First-principles data

Compound; Symmetry; System; Functional; Lowest optical phonon frequency at Γ (imaginary shown as negative) [1/cm]
Ti4AlC2S; #187; -; HSE12s; 131.8
ScInS3; #11; +1.5% strain applied along the [010] axis; PET-OMat-S+D3(BJ) (machine-learned potential); 29.79